Calculated properties

GGA-PBEsol run on SnSiGe2 in P3m1, Al substituting for Sn, 1 in 9 finished: ΔE_sub = 0.10 eV
PET-OMAD-S (machine-learned potential) run on Pt2Si in P31m, Ge substituting for Si (9-fold site), 1 in 9 finished: ΔE_sub = 1.03 eV
GGA-PBEsol run on ordered Zr0.5Ti0.5N in No. 166, tin substitutional on titanium, 1 of 7 replaced (remark: doubtful: it includes the strain energy of another functional's geometry) finished: ΔE_sub = 6.51 eV
GGA-PBE run on MoAl5 in P-1, Ge substituting for Al (next to 9 Al and 3 Mo), 1 in 30 finished: ΔE_sub = 0.82 eV
GGA-PBEsol run on BaAlSi in P-6m2, Ca substituting for Ba, 1 in 8 finished: ΔE_sub = 0.23 eV
r²SCAN run on titanium(III) bromide, lead substitutional on titanium in a sheet, 1 of 8 replaced (remark: doubtful: it includes the strain energy of another functional's geometry) finished: ΔE_sub = 1.33 eV
r²SCAN run on GaB2P3 in No. 119, germanium substitutional on phosphorus (next to 2 B), 1 of 15 replaced (remark: doubtful: it includes the strain energy of another functional's geometry) finished: ΔE_sub = 1.32 eV
SevenNet-0 (machine-learned potential) run on Ti6C5N in C2/m, O substituting for C (site 1 of 3), 1 in 15 finished: ΔE_sub = -4.02 eV
PBE+D3(BJ) run on GeSi2N4 in No. 6, oxygen substitutional on nitrogen (site 4 of 8), 1 of 16 replaced (remark: doubtful: it includes the strain energy of another functional's geometry) finished: ΔE_sub = 0.41 eV
LAK run on Pb4S3Se in P4/mmm, N substituting for S (site 1 of 2), 1 in 12 (remark: doubtful: it includes the strain energy of another functional's geometry) finished: ΔE_sub = 3.97 eV
AM05 run on ordered Sn0.3125Ge0.0625Si0.625 in No. 3, gallium substitutional on tin (site 2 of 4), 1 of 10 replaced (remark: doubtful: it includes the strain energy of another functional's geometry) finished: ΔE_sub = -0.10 eV
PET-OMat-S+D3(BJ) (machine-learned potential) run on SnHfS3Se in No. 156, bromine substitutional on sulfur (site 2 of 3), 1 of 12 replaced finished: ΔE_sub = 0.17 eV
PET-OMAD-S (machine-learned potential) run on TaNb3C3 in R3m, Ti substituting for Nb (site 2 of 3), under +1.5% of biaxial strain in the (0001) plane (on the ordered crystal's own axes), 1 in 12 finished: ΔE_sub = -0.36 eV
revPBE run on NaK2Cl3 in No. 164, lead substitutional on sodium, 1 of 4 replaced (remark: doubtful: it includes the strain energy of another functional's geometry) finished: ΔE_sub = 3.27 eV
r²SCAN run on Pt5Y in No. 191, scandium substitutional on yttrium, 1 of 6 replaced finished: ΔE_sub = 1.23 eV
rVV10 run on GeBi2Sb2Te7 in P3m1, Hf substituting for Sb (site 1 of 2), 1 in 6 (remark: doubtful) finished: ΔE_sub = -0.84 eV
GGA-PBEsol run on Si2N2O in Cmc21, Sb substituting for Si, 1 in 12 finished: ΔE_sub = 6.13 eV
PET-OMat-S (machine-learned potential) run on SnCa2PCl3 in No. 123, sulfur substitutional on phosphorus, 1 of 4 replaced finished: ΔE_sub = -0.92 eV
GGA-PBE run on ReWO6 in No. 123, nitrogen substitutional on oxygen (next to 2 Re), 1 of 24 replaced (remark: doubtful) finished: ΔE_sub = 3.13 eV
SevenNet-l3i5 (machine-learned potential) run on theta-TaN in P-6m2, C substituting for N, 1 in 18 finished: ΔE_sub = 1.65 eV
GGA-PBEsol run on fluorite-type PtGa2 in Fm-3m, Al substituting for Ga, 1 in 16 finished: ΔE_sub = -0.41 eV
GGA-PBEsol run on Ti4Hf2C3N3 in No. 1, fluorine substitutional on carbon (site 3 of 3), 1 of 6 replaced finished: ΔE_sub = -2.25 eV
GGA-PBEsol run on W2CTa in No. 166, bismuth substitutional on tantalum, 1 of 7 replaced finished: ΔE_sub = 1.63 eV
rev-vdW-DF2 run on HfSnS2Se2 in P3m1, Fe substituting for Sn, 1 in 4 finished: ΔE_sub = 0.49 eV
GGA-PBE run on rutile TiO2 in P42/mnm, Ga substituting for Ti, 1 in 8 (remark: doubtful: it includes the strain energy of another functional's geometry) finished: ΔE_sub = 5.55 eV
GGA-PBE run on NiSi3P4 in Fmm2, Ga substituting for Si (site 2 of 2), under +0.75% of biaxial strain in the (110) plane, 1 in 12 (remark: doubtful: it includes the strain energy of another functional's geometry) finished: ΔE_sub = -0.03 eV
GGA-PBEsol run on Al3CuAg in No. 156, lead substitutional on silver, 1 of 6 replaced (remark: doubtful) finished: ΔE_sub = 1.30 eV
SevenNet-0 (machine-learned potential) run on lithium fluoride in No. 139, cadmium substitutional on lithium, +0.5% biaxial strain in the (001) plane, 1/16 doping finished: ΔE_sub = 4.74 eV
DFT-LDA run on HfNbC2 in Pmmm, Zr substituting for Hf, under +0.8% of biaxial strain in the (100) plane ({110} on the underlying cubic axes), 1 in 8 (remark: doubtful: it includes the strain energy of another functional's geometry) finished: ΔE_sub = 0.19 eV
PET-OMat-S (machine-learned potential) run on Co4MoNb in No. 216, zirconium substitutional on niobium, 1 of 4 replaced finished: ΔE_sub = -0.33 eV
r2SCAN+D3(BJ) run on HfSTe in No. 156, arsenic substitutional on sulfur, 1 of 9 replaced finished: ΔE_sub = 2.00 eV
SCAN run on ordered AlP0.5As0.5 in No. 6, tellurium substitutional on arsenic (site 2 of 3), 1 of 6 replaced (remark: doubtful: it includes the strain energy of another functional's geometry) finished: ΔE_sub = 1.50 eV